DFT (r2SCAN) predicts that an O atom (bonded to 4 In; 2.82 Å from the defect) at an O vacancy (charge 0; the missing O was bonded to 3 In; nearest metals In at 1.9 Å, In at 1.9 Å, In at 2.0 Å, Ga at 3.5 Å and In at 3.8 Å) in amorphous In-Ga-Zn oxide (In:Ga:Zn = 3:1:1) (remark: not checked against measurements; a learned potential made the glass; with the core hole its sign may differ) has an initial-state O 1s binding-energy shift (relative to its element's mean in the defect-free film) of 0.12 eV and an initial-state O 1s binding-energy shift (relative to the same atom without the defect) of 0.14 eV.
DFT (r2SCAN) predicts that an O atom (bonded to 1 Ga and 3 Zn; 3.50 Å from the defect) at an O vacancy holding two H (charge +2; as one H on metal and a hydroxyl; the missing O was bonded to 2 Ga and 2 Zn; nearest metals Ga at 1.8 Å, Zn at 2.6 Å, Zn at 2.9 Å, Ga at 3.0 Å and Zn at 3.1 Å) in amorphous Ga-Zn oxide (Ga:Zn = 1:1) (remark: not checked against measurements; a learned potential made the glass; without the cell's charged background, about 0.2 eV higher per unit of positive charge; with the core hole its sign may differ) has an initial-state O 1s binding-energy shift (relative to its element's mean in the defect-free film) of 0.41 eV and an initial-state O 1s binding-energy shift (relative to the same atom without the defect) of 0.04 eV.
DFT (r2SCAN) predicts that an O atom (bonded to 1 In and 2 Ga; 3.86 Å from the defect) at interstitial H (charge -1; as H on metal; nearest metals In at 1.8 Å, Zn at 2.0 Å, Zn at 2.4 Å, Zn at 2.5 Å and In at 3.2 Å) in amorphous InGaZnO4 of low density (5.24 g/cm³) (remark: not checked against measurements; a learned potential made the glass; usually not the lowest form at this charge; without the cell's charged background, about 0.2 eV higher per unit of positive charge; with the core hole its sign may differ) has an initial-state O 1s binding-energy shift (relative to its element's mean in the defect-free film) of 0.13 eV and an initial-state O 1s binding-energy shift (relative to the same atom without the defect) of -0.12 eV.
DFT (r2SCAN) predicts that an O atom (bonded to 4 In; 2.86 Å from the defect) at interstitial H (charge -1; as a hydroxyl; nearest metals In at 2.4 Å, In at 2.5 Å, In at 2.6 Å, In at 2.8 Å and In at 3.1 Å) in amorphous In2O3 (remark: not checked against measurements; a learned potential made the glass; the structure isn't a minimum in HSE06; metals trap two of the electrons, and in HSE06 such forms are almost never as stable as charge +1; includes a lasting rearrangement of the glass; without the cell's charged background, about 0.2 eV higher per unit of positive charge; with the core hole its sign may differ) has an initial-state O 1s binding-energy shift (relative to its element's mean in the defect-free film) of 0.45 eV and an initial-state O 1s binding-energy shift (relative to the same atom without the defect) of 0.05 eV.
DFT (r2SCAN) gives an O atom (bonded to 1 In and 3 Zn; 2.73 Å from the defect) (the higher in shift of 2 such) at an O vacancy holding two H (charge 0; as two H on metals; the missing O was bonded to 2 In and 2 Zn; nearest metals Zn at 1.9 Å, Zn at 2.3 Å, In at 2.4 Å, In at 2.6 Å and Zn at 2.7 Å) in amorphous indium-zinc oxide (1:3 In:Zn) (remark: not checked against measurements; a learned potential made the glass; includes a lasting rearrangement of the glass; with the core hole its sign may differ) an initial-state O 1s binding-energy shift (relative to its element's mean in the defect-free film) of 0.56 eV and an initial-state O 1s binding-energy shift (relative to the same atom without the defect) of -0.03 eV.
DFT (r2SCAN) gives an O atom (bonded to 3 In; to 2 In and 1 Zn without the defect; 2.57 Å from the defect) at interstitial H (charge -1; as H on metal; nearest metals Zn at 1.6 Å, In at 2.1 Å, Zn at 2.6 Å, Zn at 2.7 Å and Zn at 3.1 Å) in amorphous mixed oxide of indium, gallium and zinc in the atomic proportions 3:1:2 (remark: not checked against measurements; a learned potential made the glass; usually not the lowest form at this charge; without the cell's charged background, about 0.2 eV higher per unit of positive charge; with the core hole its sign may differ) an initial-state O 1s binding-energy shift (relative to its element's mean in the defect-free film) of -0.57 eV and an initial-state O 1s binding-energy shift (relative to the same atom without the defect) of -0.69 eV.
DFT (r2SCAN) gives an O atom (bonded to 3 Ga; 2.98 Å from the defect) at an O vacancy (charge 0; the missing O was bonded to 2 Ga and 1 Zn; nearest metals Ga at 1.5 Å, Ga at 1.6 Å, Zn at 2.1 Å, Zn at 3.4 Å and Ga at 3.5 Å) in amorphous mixed oxide of indium, gallium and zinc in the atomic proportions 1:2:1 (remark: not checked against measurements; a learned potential made the glass; with the core hole its sign may differ) an initial-state O 1s binding-energy shift (relative to its element's mean in the defect-free film) of 0.17 eV and an initial-state O 1s binding-energy shift (relative to the same atom without the defect) of -0.15 eV.
DFT (r2SCAN) gives an O atom (bonded to 2 Ga and 2 Zn; to 2 Ga and 1 Zn without the defect; 3.62 Å from the defect) at interstitial H (charge -1; as H on metal; nearest metals Ga at 1.7 Å, Zn at 1.8 Å, Ga at 2.2 Å, Ga at 2.6 Å and In at 3.5 Å) in amorphous mixed oxide of indium, gallium and zinc in the atomic proportions 1:3:6 (remark: not checked against measurements; a learned potential made the glass; usually not the lowest form at this charge; without the cell's charged background, about 0.2 eV higher per unit of positive charge; with the core hole its sign may differ) an initial-state O 1s binding-energy shift (relative to its element's mean in the defect-free film) of 0.10 eV and an initial-state O 1s binding-energy shift (relative to the same atom without the defect) of 0.11 eV.
DFT (r2SCAN) predicts that an O atom (of a hydroxyl; neighbours Ga at 1.91 Å (which has 5 O), Ga at 2.08 Å (5 O), In at 2.52 Å (6 O); H at 0.978 Å; 0.98 Å from the defect) at interstitial H (charge +1; as a hydroxyl; nearest metals Ga at 2.4 Å, In at 2.4 Å, Ga at 2.6 Å, Ga at 2.6 Å and In at 2.8 Å) in amorphous indium-gallium oxide (2:1 In:Ga) (remark: not checked against measurements; a learned potential made the glass; includes a lasting rearrangement of the glass; without the cell's charged background, about 0.2 eV higher per unit of positive charge; with the core hole its sign may differ) has an initial-state O 1s binding-energy shift (relative to its element's mean in the defect-free film) of 1.08 eV and an initial-state O 1s binding-energy shift (relative to the same atom without the defect) of 0.93 eV.
DFT (r2SCAN) gives an O atom (bonded to 1 Ga and 2 Zn; to 2 Ga and 1 Zn without the defect; 3.53 Å from the defect) at an O vacancy (charge 0; the missing O was bonded to 2 Ga and 1 Zn; nearest metals Ga at 1.4 Å, Ga at 1.4 Å, Zn at 2.1 Å, In at 3.1 Å and Zn at 3.2 Å) in amorphous mixed oxide of indium, gallium and zinc in the atomic proportions 1:1:2 (remark: not checked against measurements; a learned potential made the glass; with the core hole its sign may differ) an initial-state O 1s binding-energy shift (relative to its element's mean in the defect-free film) of -0.43 eV and an initial-state O 1s binding-energy shift (relative to the same atom without the defect) of -0.20 eV.
DFT (r2SCAN) gives an O atom (bonded to 3 In; 2.99 Å from the defect) at interstitial H (charge -1; as a hydroxyl; nearest metals In at 2.6 Å, In at 2.6 Å, In at 2.8 Å, In at 2.9 Å and In at 3.0 Å) in amorphous mixed oxide of indium, gallium and zinc in the atomic proportions 10:1:1 (remark: not checked against measurements; a learned potential made the glass; it may ionize in a larger cell; metals trap two of the electrons, and in HSE06 such forms are almost never as stable as charge +1; includes a lasting rearrangement of the glass; without the cell's charged background, about 0.2 eV higher per unit of positive charge; with the core hole its sign may differ) an initial-state O 1s binding-energy shift (relative to its element's mean in the defect-free film) of -0.54 eV and an initial-state O 1s binding-energy shift (relative to the same atom without the defect) of -0.31 eV.
DFT (r2SCAN) gives an O atom (bonded to 1 In and 2 Ga; 3.28 Å from the defect) at an O vacancy holding one H (charge +1; as H on metal; the missing O was bonded to 1 In and 2 Ga; nearest metals Ga at 1.9 Å, In at 2.5 Å, Ga at 2.9 Å, Ga at 2.9 Å and Ga at 3.3 Å) in amorphous mixed oxide of indium, gallium and zinc in the atomic proportions 1:4:1 (remark: not checked against measurements; a learned potential made the glass; without the cell's charged background, about 0.2 eV higher per unit of positive charge; with the core hole its sign may differ) an initial-state O 1s binding-energy shift (relative to its element's mean in the defect-free film) of 0.16 eV and an initial-state O 1s binding-energy shift (relative to the same atom without the defect) of 0.17 eV.
DFT (r2SCAN) gives an O atom (bonded to 3 In and 1 Zn; 3.37 Å from the defect) at an O vacancy holding one H (charge +1; as H on metal; the missing O was bonded to 4 In; nearest metals In at 2.1 Å, In at 2.2 Å, In at 2.8 Å, Zn at 3.2 Å and In at 3.2 Å) in amorphous indium-zinc oxide (1:1 In:Zn) (remark: not checked against measurements; a learned potential made the glass; includes a lasting rearrangement of the glass; without the cell's charged background, about 0.2 eV higher per unit of positive charge; with the core hole its sign may differ) an initial-state O 1s binding-energy shift (relative to its element's mean in the defect-free film) of 0.10 eV and an initial-state O 1s binding-energy shift (relative to the same atom without the defect) of -0.19 eV.
DFT (r2SCAN) predicts that an O atom (bonded to 4 In; 2.22 Å from the defect) at an O vacancy (charge 0; the missing O was bonded to 4 In; nearest metals In at 1.7 Å, In at 1.9 Å, In at 2.4 Å, In at 2.7 Å and In at 3.5 Å) in amorphous In-Ga-Zn oxide (In:Ga:Zn = 4:1:1) (remark: not checked against measurements; a learned potential made the glass; with the core hole its sign may differ) has an initial-state O 1s binding-energy shift (relative to its element's mean in the defect-free film) of 0.47 eV and an initial-state O 1s binding-energy shift (relative to the same atom without the defect) of 0.60 eV.
DFT (r2SCAN) predicts that an O atom (bonded to 3 Ga; 3.04 Å from the defect) at an O vacancy holding one H (charge +1; as H on metal; the missing O was bonded to 3 Ga; nearest metals Ga at 1.8 Å, Ga at 1.8 Å, Ga at 2.6 Å, Ga at 3.1 Å and Ga at 3.4 Å) in amorphous Ga₂O₃ (a-Ga₂O₃) (remark: not checked against measurements; a learned potential made the glass; without the cell's charged background, about 0.2 eV higher per unit of positive charge; with the core hole its sign may differ) has an initial-state O 1s binding-energy shift (relative to its element's mean in the defect-free film) of 0.80 eV and an initial-state O 1s binding-energy shift (relative to the same atom without the defect) of 0.06 eV.
DFT (r2SCAN) predicts that an O atom (bonded to 2 In and 2 Zn; 3.91 Å from the defect) at interstitial H (charge -1; as a hydroxyl; nearest metals Zn at 2.4 Å, Ga at 2.5 Å, In at 2.7 Å, In at 2.7 Å and In at 2.7 Å) in amorphous mixed oxide of indium, gallium and zinc in the atomic proportions 2:1:3 (remark: not checked against measurements; a learned potential made the glass; metals trap two of the electrons, and in HSE06 such forms are almost never as stable as charge +1; includes a lasting rearrangement of the glass; without the cell's charged background, about 0.2 eV higher per unit of positive charge; with the core hole its sign may differ) has an initial-state O 1s binding-energy shift (relative to its element's mean in the defect-free film) of 0.43 eV and an initial-state O 1s binding-energy shift (relative to the same atom without the defect) of 0.12 eV.
DFT (r2SCAN) predicts that an O atom (bonded to 1 In and 2 Ga; 3.68 Å from the defect) at interstitial H (charge -1; as a hydroxyl; nearest metals In at 2.6 Å, In at 2.8 Å, Ga at 2.9 Å, Ga at 3.0 Å and Ga at 3.4 Å) in amorphous In-Ga oxide (In:Ga = 1:2) (remark: not checked against measurements; a learned potential made the glass; metals trap two of the electrons, and in HSE06 such forms are almost never as stable as charge +1; without the cell's charged background, about 0.2 eV higher per unit of positive charge; with the core hole its sign may differ) has an initial-state O 1s binding-energy shift (relative to its element's mean in the defect-free film) of 0.15 eV and an initial-state O 1s binding-energy shift (relative to the same atom without the defect) of 0.00 eV.
DFT (r2SCAN) gives an O atom (bonded to 3 In and 1 Zn; 3.74 Å from the defect) at interstitial H (charge -1; as a hydroxyl; nearest metals Ga at 2.3 Å, Ga at 2.4 Å, Zn at 2.6 Å, Zn at 2.6 Å and Zn at 2.6 Å) in amorphous In-Ga-Zn oxide (In:Ga:Zn = 2:1:1) (remark: not checked against measurements; a learned potential made the glass; it may ionize in a larger cell; metals trap two of the electrons, and in HSE06 such forms are almost never as stable as charge +1; without the cell's charged background, about 0.2 eV higher per unit of positive charge; with the core hole its sign may differ) an initial-state O 1s binding-energy shift (relative to its element's mean in the defect-free film) of 0.01 eV and an initial-state O 1s binding-energy shift (relative to the same atom without the defect) of 0.10 eV.
DFT (r2SCAN) gives an O atom (bonded to 1 In, 1 Ga and 2 Zn; to 1 Ga and 2 Zn without the defect; 3.51 Å from the defect) at an O vacancy holding two H (charge +2; as one H on metal and a hydroxyl; the missing O was bonded to 3 In; nearest metals In at 2.1 Å, In at 2.5 Å, Zn at 2.8 Å, In at 2.9 Å and Zn at 3.4 Å) in amorphous mixed oxide of indium, gallium and zinc in the atomic proportions 4:2:3 (remark: not checked against measurements; a learned potential made the glass; without the cell's charged background, about 0.2 eV higher per unit of positive charge; with the core hole its sign may differ) an initial-state O 1s binding-energy shift (relative to its element's mean in the defect-free film) of 0.77 eV and an initial-state O 1s binding-energy shift (relative to the same atom without the defect) of 0.86 eV.
DFT (r2SCAN) predicts that an O atom (bonded to 2 Ga and 1 Zn; 2.91 Å from the defect) at an O vacancy holding one H (charge -1; as H on metal; the missing O was bonded to 2 Ga and 2 Zn; nearest metals Ga at 1.8 Å, Zn at 2.6 Å, Zn at 2.8 Å, Zn at 3.3 Å and Zn at 3.4 Å) in amorphous gallium-zinc oxide (1:2 Ga:Zn) (remark: not checked against measurements; a learned potential made the glass; metals trap two of the electrons, and in HSE06 such forms are almost never as stable as charge +1; includes a lasting rearrangement of the glass; without the cell's charged background, about 0.2 eV higher per unit of positive charge; with the core hole its sign may differ) has an initial-state O 1s binding-energy shift (relative to its element's mean in the defect-free film) of -0.20 eV and an initial-state O 1s binding-energy shift (relative to the same atom without the defect) of -0.66 eV.
DFT (r2SCAN) predicts that an O atom (bonded to 1 In and 2 Ga; 3.46 Å from the defect) at interstitial H (charge -1; as H on metal; nearest metals Ga at 1.7 Å, Ga at 2.2 Å, In at 2.3 Å, In at 2.9 Å and Ga at 3.1 Å) in amorphous indium-gallium oxide (1:1 In:Ga) (remark: not checked against measurements; a learned potential made the glass; usually not the lowest form at this charge; includes a lasting rearrangement of the glass; without the cell's charged background, about 0.2 eV higher per unit of positive charge; with the core hole its sign may differ) has an initial-state O 1s binding-energy shift (relative to its element's mean in the defect-free film) of -0.12 eV and an initial-state O 1s binding-energy shift (relative to the same atom without the defect) of -0.29 eV.
PBEsol on r2SCAN geometries predicts that the model's only O atom bonded to two Al in the amorphous Al2O3 in a stack of metal-insulator-metal stack (amorphous Al₂O₃, TiN(001) electrodes, O excess of 5.2 atoms/nm²) (remark: atoms' shifts narrowly missed their lab check; one small model of the interface; the stack has a lower, rebuilt form; the shift's zero is unsure by a few tenths of an eV) has an initial-state O 1s binding-energy shift (relative to the mean line 3 to 5.5 Å from the metal in the amorphous Al2O3) of -0.86 eV.
DFT (r2SCAN) gives an O atom (bonded to 1 Ga and 2 Zn; 3.24 Å from the defect) at interstitial H (charge -1; as a hydroxyl; nearest metals Ga at 2.4 Å, In at 2.7 Å, In at 2.8 Å, Ga at 3.1 Å and Zn at 3.4 Å) in amorphous mixed oxide of indium, gallium and zinc in the atomic proportions 1:3:2 (remark: not checked against measurements; a learned potential made the glass; metals trap two of the electrons, and in HSE06 such forms are almost never as stable as charge +1; without the cell's charged background, about 0.2 eV higher per unit of positive charge; with the core hole its sign may differ) an initial-state O 1s binding-energy shift (relative to its element's mean in the defect-free film) of -0.63 eV and an initial-state O 1s binding-energy shift (relative to the same atom without the defect) of -0.31 eV.
DFT (r2SCAN) gives an O atom (bonded to 3 In and 1 Ga; 3.31 Å from the defect) at an O vacancy (charge 0; the missing O was bonded to 1 In and 2 Ga; nearest metals Ga at 1.6 Å, Ga at 1.6 Å, In at 2.7 Å, Ga at 3.2 Å and Zn at 3.3 Å) in amorphous mixed oxide of indium, gallium and zinc in the atomic proportions 2:1:2 (remark: not checked against measurements; a learned potential made the glass; with the core hole its sign may differ) an initial-state O 1s binding-energy shift (relative to its element's mean in the defect-free film) of 0.09 eV and an initial-state O 1s binding-energy shift (relative to the same atom without the defect) of -0.22 eV.
DFT (r2SCAN) gives an O atom (bonded to 2 In and 1 Ga; 2.87 Å from the defect) at an O vacancy holding two H (charge 0; as two H on metals; the missing O was bonded to 2 In and 1 Zn; nearest metals In at 2.1 Å, In at 2.1 Å, Zn at 2.2 Å, In at 3.2 Å and Zn at 3.2 Å) in amorphous mixed oxide of indium, gallium and zinc in the atomic proportions 5:1:3 (remark: not checked against measurements; a learned potential made the glass; with the core hole its sign may differ) an initial-state O 1s binding-energy shift (relative to its element's mean in the defect-free film) of 0.35 eV and an initial-state O 1s binding-energy shift (relative to the same atom without the defect) of 0.10 eV.